Computed values

At the r2SCAN-D4//PBE0-D3(BJ) level, the gas-phase reaction Sc(Me-amd)Cp2 → Sc(CH3)Cp2 + CH3NCNCH3 (Me-amd: N,N'-dimethylacetamidinate) (remark: not checked against measurements) shows a ΔH_298K of reaction of 289.3 kJ/mol.

According to transition-state theory on r2SCAN+rVV10, hexamethyldisilazane adsorbed on a-Si3N4 with 4.3 NH2/nm² and 4.3 NH/nm² (1.16 nm² cell, gas at 10 Pa) (remark: not checked against measurements; one patch of a glass that a learned potential made; the slab has a lower form) has a log10 θ_mol,eq (fractional, non-reactive) at 250 °C of -7.1.

According to transition-state theory on RPBE//r2SCAN+rVV10, the reaction WF5* → WF4* + F* (further dissociation; following WF6 → WF5* + F*; the grafted W is bonded to four Mo of the surface) on Mo(110) surface, no adsorbates or surface termination groups (1.12 nm² cell) (remark: not checked against measurements) has a log10(k/s⁻¹) at 100 °C of 9.2, a log10(k/s⁻¹) at 200 °C of 9.8, a log10(k/s⁻¹) at 300 °C of 10.2 and a log10(k/s⁻¹) at 400 °C of 10.5.

According to PBEsol on rescaled r2SCAN geometries, a suspended 1.07 nm diameter [100]-oriented nanowire of gold (space group Fm-3m, No. 225) (21 atoms per repeat, 300 K, current along the wire) (remark: not checked against measurements) has a conductance in the ballistic limit of 11.0 G₀, a ballistic electrical conductance divided by cross-section area of 0.975 ×10¹⁵ S/m², a ballistic conductance per unit area relative to bulk of 1.10 and a conductivity relative to bulk at the same constant relaxation time of 0.918.

According to PBEsol on rescaled r2SCAN geometries, a suspended 0.85 nm diameter [111]-oriented nanowire of nickel monoaluminide (space group Pm-3m, No. 221) (24 atoms per repeat, as Al12Ni12, 300 K, current along the wire) (remark: not checked against measurements) has a Sharvin conductance at a Fermi-level offset of -0.2 eV of 6.39 G₀, a Sharvin conductance at a Fermi-level offset of -0.1 eV of 7.20 G₀, a Sharvin conductance at a Fermi-level offset of +0.1 eV of 7.60 G₀ and a Sharvin conductance at a Fermi-level offset of +0.2 eV of 8.59 G₀.

According to DFT-r2SCAN, vacancy-mediated cobalt diffusion in titanium(III) nitride (space group Fm-3m, No. 225) (on Ti's site, paired with a vacancy of Ti) has a net Bader charge of the Co atom in the transition state of 0.83 e, a μ(Co) at the transition state of 1.80 Bohr magnetons, a relaxation volume at the saddle point of 2.6 Å³, a closest Co-N contact in the saddle-point configuration of 1.99 Å and a closest Co-Ti contact in the saddle-point configuration of 2.42 Å.

According to r2SCAN+rVV10, the etch step HBr(g) → Br (on 1 Ni) + H (on 1 O) (HBr splitting its H-Br bond, starting over Ni and O) on bare NiO(100) (1.38 nm² cell) (remark: not checked against measurements; no Hubbard U) has an energy change from the separated reactants to the product of -1.43 eV.

At the DFT-r2SCAN level, an O atom (bonded to 1 In and 2 Ga; 3.59 Å from the defect) at interstitial H (charge -1; as a hydroxyl; nearest metals Ga at 2.3 Å, Zn at 2.6 Å, Ga at 2.7 Å, Ga at 3.0 Å and In at 3.6 Å) in low-density a-InGaZnO4 (ρ = 5.24 g/cm³) (remark: such values missed their lab check; a learned potential made the glass; metals trap two of the electrons, and in HSE06 such forms are almost never as stable as charge +1) shows an oxygen-17 quadrupolar coupling C_Q of 4.96 MHz and a ηQ of 0.50.

At the binary-encounter-Bethe (BEB) theory on Hartree-Fock orbitals with an ωB97M-V threshold level, gaseous Si(OMe)(OEt) (name: ethoxo(methoxo)silicon) (remark: not checked against measurements) shows a peak electron-impact total ionization cross section (TICS) of 13.8 Å² and an electron energy at the ionization cross section maximum of 79 eV.

At the r2SCAN+rVV10//rev-vdW-DF2 level, the surface reaction H2O* → OH* + H* on the Ni-terminated δ-Ni2Si(100) surface (axes b < a < c) (remark: not checked against measurements) shows a reaction energy with each species adsorbed separately of -0.33 eV.

At the ωB97M-V/C-PCM//B3LYP-D4 level, Si–N bond scission by aqueous HF/HCl in the SiN_x model cluster Si(NH2)2(OH)-NHSiH3 (3 further explicit waters, etchant at 1 mol/L, its parts already together, associative path) (remark: this method missed its lab check; in ωB97M-V/SMD it lies below a neighboring minimum, so is no barrier from that side) shows a TS3 free energy referenced to the free reactants (H transfer, 25 °C) of -78.8 kJ/mol.

At the HSE06 on r2SCAN geometries level, an O vacancy (charge +1; the missing O was bonded to 1 Ga and 3 Zn; nearest metals Ga at 1.8 Å, Zn at 1.9 Å, Zn at 2.3 Å, Zn at 2.7 Å and Zn at 3.0 Å) in amorphous In-Ga-Zn oxide (In:Ga:Zn = 1:3:6) (remark: not checked against measurements; a learned potential made the glass; this form is never the stable one in HSE06) shows an rms width of the whole ESR spectrum from In, Ga and H hyperfine coupling of 43.9 mT, an RMS field spread σB of the whole In, Ga and H EPR hyperfine pattern about its center of gravity (largest single-nucleus contribution excluded) of 7.1 mT and a spin-density participation ratio normalised to a cell of about 150 atoms of 0.051.

According to DFT-r2SCAN, a carbon interstitial (C_i) in 4H-carborundum (space group P63mc, No. 186) (in its lowest form at each charge) (remark: not checked against measurements) has a lowest diagonal component of the elastic dipole tensor in its principal axes, for charge state +2 and a Fermi level at the valence band edge (positive if it swells the crystal) of 8.5 eV, a middle eigenvalue of the elastic dipole tensor, charge state +2, EF at the valence band maximum (positive for lattice expansion) of 15.8 eV and a largest principal value of the elastic dipole tensor in charge state +2 with the Fermi level at the VBM (positive for lattice expansion) of 24.3 eV.

According to DFT-PBEsol, Ca-doped polar orthorhombic Hf0.5Zr0.5O2 (Pca2₁) with Ca on 9.38% of cation sites and charge-compensating vacancies on 4.69% of O sites (stress-free, one quasi-random Zr15Hf14Ca3O61 cell, single domain, axis 1 the long one and 3 along the polarization as counted from fluorite) (remark: not checked against measurements; a more distorted form of the stress-free polar phase is lower) has an elastic modulus C11 of 301 GPa, an elastic modulus C22 of 336 GPa, an elastic modulus C33 of 357 GPa, an elastic modulus C23 of 124 GPa, an elastic modulus C13 of 112 GPa and an elastic modulus C12 of 138 GPa.

According to RPBE//r2SCAN+rVV10, the ligand transfer F* + AlCl(CH3)2 → CH3* + AlFCl(CH3), which hands CH3 to a top Hf atom (originally bonded to 6 F) on amorphous HfOF2 (1.39 nm² cell) (remark: r2SCAN+rVV10 missed its lab check on barriers; a higher saddle may lie on the way; a lower path may exist; one site of one small amorphous model; the barrier may be largely the molecule's release from another site) has a reaction barrier with respect to the adsorbed reactant of 1.19 eV, a transition-state energy vs. reactants at infinite separation of 0.73 eV, a backward barrier from the adsorbed product state of 1.35 eV and an overall energy barrier, desorption included (largest energy rise from any state to any later state) of 1.19 eV.

At the DFT-HSE06 level, vacancy-mediated oxygen diffusion on the sulfur sublattice in sphalerite (zinc monosulfide) (path: the lowest for long-range travel, charge 0) (remark: not checked against measurements) shows an activation energy for migration of 2.59 eV.

According to DFT-r2SCAN, a Si dangling bond (backed by two Si and one Ge, a centre of the Pb family) near the interface of SiO2 on Si0.75Ge0.25(001) with the in-plane lattice parameter of the Si0.75Ge0.25 fixed to that of Si (0.9 Å into the Si0.75Ge0.25 from interface 1, total charge 0, reaction: Si• + NH3 → Si-NH2 + H) (remark: one path at one site in one model; the bonds that change differ from those named; the released atom ends up bonded, not free; may include a change elsewhere in the stack; the products have a lower arrangement; not checked against measurements) has a reverse activation energy of 0.55 eV.

At the r2SCAN+rVV10 level, H2O adsorbed on GaN(0001), Cl-terminated at θ = 3/4 with respect to top Ga (coverage 0.95 per nm², intact) (remark: distant slab atoms move, so it may depend on the cell's size; the slab has an unscreened polarization field) shows a q_ads (Bader, net) of 0.02 e and an adsorbate-induced shift of the vacuum level of 0.02 eV.

According to ωB97M-V/SMD//B3LYP-D4 with no outer waters, [Ni(C4H4O6)(H2O)5]⁰(aq) (octahedral, triplet, ligand bound by 1 carboxyl O, protonated at alcohol O ×2; ligand, in any protonation state: L-tartrate) has a Ni charge in Knizia's intrinsic atomic orbital scheme of 1.39 e, an intrinsic atomic orbital charge on the L-tartrate ligand of -1.62 e, a ⟨q_IAO⟩ of the H₂O ligands of 0.04 e, a most positive IAO partial charge among the hydrogen atoms of 0.433 e and a Ni spin population of 1.78.

According to ωB97M-V//ωB97X-D3(BJ), the gas-phase dissociation ZrF4(PMe3)⁺ → ZrF3(PMe3) + F⁺ (remark: not checked against measurements) has a dissociation energy D_0 of 15.67 eV.

At the LAK on r2SCAN geometries level, an O atom (bonded to 4 In at 2.07 to 2.38 Å) in a-InGaZnO (In:Ga:Zn = 4:1:1) (defect-free, quenched sample 4) (remark: such values missed their lab check; a learned potential made the glass) shows an oxygen-17 quadrupolar coupling C_Q of -2.71 MHz.

At the rev-vdW-DF2 with spin-orbit coupling level, AbA/BaB/AcA/CbC/BcB-stacked 5-layer WSe2 (sites lettered from the bottom, anions in capitals) (remark: not checked against measurements) shows an absolute Γ-point VBM position (referenced to the vacuum above) of -5.072 eV, a contribution of layer 1 from the bottom to the valence band maximum of 1 %, a contribution of layer 2 from the bottom to the valence band maximum of 9 %, a contribution of layer 3 from the bottom to the valence band maximum of 32 %, a contribution of layer 4 from the bottom to the valence band maximum of 45 % and a contribution of layer 5 from the bottom to the valence band maximum of 13 %.

At the DFT-PBEsol level, the band of the Si-O stretch of OH bonded to Si (mixed with the motion of the slab's own bonds; the 2nd highest in wavenumber of 3 such; one mode per cell) at the reacting site after the step O-H* + Si(nPr)(OMe)3 → O-Si(nPr)(OMe)2* + MeOH on hydroxylated (101) face of α-cristobalite SiO2 with 4.9 OH nm⁻² present as single silanols (1.6 nm² cell) (remark: such values missed their lab check in r2SCAN+rVV10; the product may have lower forms) shows a harmonic vibrational frequency of 943 cm^-1.

At the DFT-HSE06 level, interstitial H near the interface of amorphous Al2O3 on amorphous InGaZnO4 (0.1 Å into the amorphous Al2O3 from interface 2, bonded to 1 O at charge +1, bonded to 1 Ga at charge -1) (remark: one site in one model; its depth differs with its charge) shows a net spin magnetic moment in charge state +1 of 0.00 Bohr magnetons, a nearest-neighbor distance of the H atom, to O, charge state +1 of 0.970 Å and an IAO atomic charge of H for the defect in charge state +1 of 0.40 e.

According to RPBE, pseudomorphic Pt on Al(100) (remark: the same calculation in r2SCAN+rVV10 missed its lab check on wetting) has a wetting energy per atom for monolayer 1 (relative to unstrained bulk metal, negative if wetting is favorable) of -1.24 eV, a film growth energy per atom for monolayer 2, referenced to the relaxed bulk metal of 0.45 eV, a film growth energy per atom for monolayer 3, referenced to the relaxed bulk metal of 0.08 eV, a Δγ = (EML/sub − E_sub − N E_bulk)/A of -2.41 J m⁻², a per-atom atomization energy of the first adsorbed monolayer, to free atoms and the bare substrate of 6.07 eV and a subsurface burial energy of the first monolayer, per atom (negative if burial is favored) of -0.29 eV.

According to rev-vdW-DF2, the reaction SiHF3* → SiHF2* + F* on Co/Si-terminated CoSi(100) (remark: this method missed its lab check) has an intrinsic activation energy of the surface step, from the adsorbed reactant of 0.60 eV and an energy of the activated complex relative to the reactant in the gas phase of -0.58 eV.

At the DFT-r2SCAN level, gold interstitial in amorphous hydrogenated silicon, 10 at.% hydrogen (charge 0, mean over cells) (remark: not checked against measurements; a learned potential made the glass; charge or spin leaves the guest in some cells; a saddle is unconfirmed; a lower path may be missing) shows an Em for migration 10 Å away from the lowest-energy site of 1.80 eV.

According to rev-vdW-DF2, Ni substituting for one Ti atom at a depth of 4.2 Å in Al-terminated γ-TiAl(110) (indices of the four-atom cell) has a vertical offset of Ni above the highest atoms of the clean substrate of -4.11 Å, a Ni displacement from the ideal lattice site of 0.05 Å, a shortest d(Ni–Ti) of 2.73 Å, a shortest d(Ni–Al) of 2.74 Å, a Ni Bader charge of -1.05 e and a maximum displacement of the host atoms of 0.12 Å.

According to rev-vdW-DF2, EtCpH adsorbed on Si-terminated CoSi2(111) (EtCpH: 1-ethylcyclopentadiene) (remark: this method missed its lab check on binding energies) has a ΔG_ads (harmonic approximation, 200 °C, 10 Pa) of 0.33 eV, a ΔG_ads (harmonic approximation, 300 °C, 10 Pa) of 0.64 eV and a ΔG_ads (harmonic approximation, 400 °C, 10 Pa) of 0.94 eV.

According to DFT (LDA), Pca2₁ HfO2 with Ca on 6.25% and Mo on 6.25% of the cation sites (stress-free, one quasi-random Hf28Ca2Mo2O64 cell, single domain, axis 1 the long one and 3 along the polarization as counted from fluorite) (remark: not checked against measurements) has an elastic modulus C11 of 387 GPa, an elastic modulus C22 of 389 GPa, an elastic modulus C33 of 375 GPa, an elastic modulus C23 of 132 GPa, an elastic modulus C13 of 123 GPa and an elastic modulus C12 of 154 GPa.

At the DFT-r2SCAN level, an O atom (bonded to 2 In and 2 Zn; 3.36 Å from the defect) at an O vacancy (charge 0; the missing O was bonded to 3 In; nearest metals In at 1.3 Å, In at 1.9 Å, In at 2.6 Å, In at 3.6 Å and Zn at 3.8 Å) in a-InGaZnO (In:Ga:Zn = 3:1:2) (remark: not checked against measurements; a learned potential made the glass; with the core hole its sign may differ) shows an initial-state oxygen 1s core-electron binding energy minus its mean value in the film without defects of 0.11 eV and an initial-state chemical shift of the O 1s XPS binding energy from the same atom's defect-free value of 0.04 eV.

At the ωB97X-D3(BJ) level, gaseous Mo(C6H6)2 (name: bis(benzene)molybdenum) shows a zero-point energy EZP of 5.606 eV.